ferroelectric perovskite TiCdO$_{3}$(102) surface [Pna2$_{1}$]
functional: r²SCAN
surface energy σ: 1.20 J/m²

zinc-blende GaAs [F-43m], (110) surface
functional: r²SCAN+rVV10
surface energy σ: 0.86 J/m²
experiment: surface energy 0.76 J/m² ((110) face, fracture surface energy)

Ir$_{3}$WTi$_{4}$(110) surface [Im$\bar{3}$m]
functional: r²SCAN
surface energy σ: 2.35 J/m²

CaGeB$_{2}$O$_{6}$(10$\bar{1}$7) surface [R$\bar{3}$]
functional: r²SCAN
surface energy σ: 0.99 J/m²

NbTiBiO$_{6}$(210) surface [Pna2$_{1}$]
functional: r²SCAN+rVV10
surface energy σ: 0.95 J/m²

Cd$_{4}$HgTe$_{5}$(11$\bar{2}$6) surface [R3m]
functional: r²SCAN+rVV10
remark: perhaps lowered by a distortion
surface energy σ: 0.47 J/m²

HfAgRbTe$_{3}$(10$\bar{1}$) surface [P2$_{1}$/m]
functional: r²SCAN
surface energy σ: 0.24 J/m²

LiLaTe2 [R-3m], (10-17) surface
functional: r²SCAN
surface energy σ: 0.30 J/m²

Ga$_{11}$S$_{16}$(211) surface [P$\bar{4}$m2]
functional: r²SCAN
surface energy σ: 0.28 J/m²

Ag₂RbAsS₄ (031) [I222, No. 23]
functional: r²SCAN
surface energy σ: 0.23 J/m²

InHg$_{8}$(101) surface [I4/mmm]
functional: r²SCAN+rVV10
surface energy σ: 0.51 J/m²

V$_{4}$C$_{3}$(201) surface [Cmmm]
functional: r²SCAN
surface energy σ: 1.82 J/m²